Calculated properties

Task: estimate the TASK result for an O vacancy near the interface of amorphous Y2O3 on amorphous SiO2 (5.6 Å into the amorphous SiO2 from interface 1, at a site bonded to 2 Si) (remark: one site in one model; shallow levels aren't counted; includes a wider rearrangement of the stack).
Answer: thermodynamically stable charge state with E_F at the valence band maximum of amorphous Y₂O₃ 2 e and stable charge state at the CBM of amorphous Y₂O₃ 0.00 e